Computed values

compound	system	functional	remark	nuclear quadrupole coupling constant C_Q of ¹⁷O [MHz]
amorphous In-Ga-Zn oxide (In:Ga:Zn = 1:2:1)	O atom (bonded to 2 Ga and 1 Zn; 3.28 Å from the defect) at an O vacancy holding one H (charge +1; as H on metal; the missing O was bonded to 2 Ga and 1 Zn; nearest metals Ga at 1.6 Å, Zn at 2.6 Å, Ga at 2.7 Å, Ga at 2.9 Å and Ga at 3.1 Å)	LAK on r2SCAN geometries	such values missed their lab check; a learned potential made the glass	5.16